Q: What does PBEsol give for a slab model of the (001) surface of Ga2Y4N (roughly 15 angstroms thick, using the ordered phase's crystallographic axes, outermost yttrium atoms replaced by dysprosium)?
A: The density of states within about 0.2 eV of the Fermi level is 1.663 states/eV per atom, the spin polarisation near the Fermi level is -72.22 % and the largest spin moment on one atom is 4.527 μB.

Task: estimate the r2SCAN result for As(Ge) (site 3 of 10) in Sn2Ge5 [Cm, no. 8] (1 out of 30).
Answer: density of states within about 0.4 eV of the Fermi level 0.117 states/eV per atom